Task: estimate the VASP (PBEsol with hybrid band edges) result for SnS with 50% SnSe, doped with 10^19 cm⁻³ Na, grown at 700 °C with anion share 1 (remark: in holes, at the solubility limit).
Answer: log10 of the doping limit in cm⁻³ 20.50

Task: estimate the VASP (PBEsol) result for Si, doped with 10^19 cm⁻³ Ga, grown at 1100 °C (remark: in holes, at the solubility limit).
Answer: log10 of the doping limit in cm⁻³ 20.22

Task: estimate the VASP (PBEsol with hybrid band edges) result for AlSb doped to 10^19.3 cm⁻³ with beryllium and grown at 900 °C with the anion chemical potential a fraction 1 of the way from the anion-poor to the anion-rich limit (remark: in holes, at the solubility limit).
Answer: log10 of the doping limit in cm⁻³ 19.59

Q: What does HSE06 (33% exact exchange in cubic BN) defect energies in mass action give for cubic BN, doped with 10^18.6 cm⁻³ Be, grown at 1700 °C with anion share 1 and 10^−0.5 bar of hydrogen, annealed at 700 °C (remark: hydrogen from H2 or its compound with the anion, whichever gives it the lower chemical potential; in holes, at the solubility limit)?
A: The log10 of the doping limit in cm⁻³ is 17.36.